Calculations on Ca on As's site in As2Se3 (C2/m) (on the 4i site with 6 Se neighbours at a mean 2.68 Å) with r2SCAN+rVV10 with HSE06 band edges (remark: a further charge may be stable; this method missed its lab check) yield a max. stable charge state q of 0.00 e and a lowest stable charge state of -1 e. With r2SCAN, we obtain for cleavage through a sheet of Pd on Ru sites in the (0001) plane of Ru (P63/mmc) (3.95 Pd per nm² or 1 per 4 primitive cells of the plane, neutral cell, cut between atomic planes 2.13 Å apart) a traction at a rigid opening displacement of 0.25 Å of 29.9 GPa, a traction at a rigid opening displacement of 0.45 Å of 35.9 GPa, a traction at a rigid opening displacement of 0.53 Å of 36.2 GPa, a traction at a rigid opening displacement of 0.65 Å of 35.5 GPa, a traction at a rigid opening displacement of 0.9 Å of 31.1 GPa and a traction at a rigid opening displacement of 1.4 Å of 19.2 GPa. With HSE06-D3(BJ)//r2SCAN+rVV10, we obtain for the etch step (*Ge)(*GeH)2GeH → the surface without it + GeH2(g) (GeH2 leaving, with its neighbour's H) on Ge(110) surface with each topmost Ge atom bonded to one H atom (1.36 nm² slab model) (remark: its k-points omit Γ, so the gap may be too wide; the saddle covers only part of the step) a calculated band gap of the thin slab at the transition state, including surface states of 1.09 eV. Calculations on the Ca_In defect in w-InN (chemical potentials referenced to the elemental phases) with HSE06 (remark: an unsure finite-size correction; not checked against measurements) yield a formation energy (EF = Eg/2) of 0.14 eV, a most stable charge state with the Fermi level at midgap of -1 e, a formation energy E_f of the defect with charge 0 for a Fermi level at the top of the valence band of 0.39 eV and a formation energy E_f of the defect with charge -1 for a Fermi level at the top of the valence band of 0.48 eV. Calculations on an I atom (bonded to C, and to 2 W of the surface) of intact adsorbed EtI on bare W(110) (coverage 0.88 per nm²) with r2SCAN on r2SCAN+rVV10 geometries (remark: at best metastable, as a reacted form is lower) yield a ground-state Bader charge of I of -0.06 e, a Q_Bader of I (final state, incl. core-hole charge) of 0.10 e and an adsorbate Bader electron gain in the core-hole state (overstates charge transfer) of 0.80. Calculations on an O atom (bonded to 4 Zn; 3.51 Å from the defect) at an O vacancy holding two H (charge +2; as one H on metal and a hydroxyl; the missing O was bonded to 2 Ga and 1 Zn; nearest metals Ga at 1.9 Å, Ga at 1.9 Å, Ga at 2.9 Å, Zn at 3.0 Å and Zn at 3.3 Å) in amorphous gallium zinc oxide with an atomic Ga:Zn ratio of 1:2 with LAK on r2SCAN geometries (remark: such values missed their lab check; a learned potential made the glass) yield a ¹⁷O quadrupole coupling C_Q (eQV_zz/h) of 1.73 MHz. Calculations on the reaction HI(g) → I(surface) + 1/2 H2(g) on Si(100)-p(2×2) + 8.5 I/nm², adsorbed on the bare buckled-dimer surface (A = 1.18 nm² per surface cell) with HSE06//r2SCAN+rVV10 (remark: r2SCAN+rVV10 missed its lab check on metals; a rebuilt layer, which a real surface needn't reach) yield a mean differential reaction energy over the range from zero to this coverage of -1.11 eV. Calculations on antipolar orthorhombic (Pbca) HfO2 with S on 6.25% of the anion sites (Hf32O60S4 supercell, zero stress) with PBEsol (remark: not checked against measurements) yield a calculated energy gap (counting any defect levels) of 2.7 eV. With HSE06 on r2SCAN geometries, we obtain for an O atom (neighbours Ga at 1.84 Å (which has 4 O), Zn at 2.13 Å (4 O), In at 2.24 Å (5 O), In at 2.57 Å (6 O); 2.79 Å from the defect) at an O vacancy holding one H (charge +1; as H on metal; the missing O was bonded to 1 Ga and 3 Zn; nearest metals Zn at 1.8 Å, Zn at 2.0 Å, Zn at 2.3 Å, Ga at 2.9 Å and Zn at 3.4 Å) in amorphous phase of In-Ga-Zn-O with 2:1:3 cation stoichiometry (remark: such values missed their lab check; a learned potential made the glass) a ¹⁷O quadrupole coupling C_Q (eQV_zz/h) of 4.84 MHz and an asymmetry ηQ of the quadrupole coupling tensor of 0.67. With PBEsol on r2SCAN geometries, we obtain for Co impurity in IrSi (Pnma, orthorhombic) (Δμi ≤ 0 and vacancy E_f ≥ 0 as the only bounds on the rich limits, no limits from other compounds) (remark: the same calculation in r2SCAN missed its lab check; this route is in doubt) a Q (V_Si mechanism, equilibrium, Ir-rich, from the most stable site) of 3.96 eV and a Si-rich equilibrium activation enthalpy of diffusion via V_Si, with its most stable site as the zero of energy of 8.33 eV. Calculations on tetragonal (P42/nmc) ZrO2 with Ba on 3.12% of the cation sites and W on 3.12% of the cation sites (stress-free, one quasi-random Zr30BaWO64 cell) with r2SCAN+rVV10 yield a Born effective charge Z* of Ba (average) of 2.85 e, a Born effective charge Z* of Zr (average) of 5.44 e, a Born effective charge Z* of W (average) of 6.27 e and a Born effective charge Z* of O (average) of -2.69 e. With r2SCAN with a full core hole, we obtain for an O atom (neighbours Ga at 1.83 Å (which has 5 O), Zn at 1.96 Å (4 O), Zn at 2.03 Å (4 O), Zn at 2.23 Å (4 O)) in a-InGaZnO4 at a low density of 5.53 g/cm³ (defect-free, melt-quenched sample 5, broadened by 1 eV, energy scale aligned to the experimental peak of ZnO) (remark: not checked against measurements; a learned potential made the glass) an O K-edge XAS peak cross-section (1st of 2 peaks) of 1.09 Mb and a peak absorption cross section at the oxygen K edge (2nd peak out of 2) of 1.15 Mb.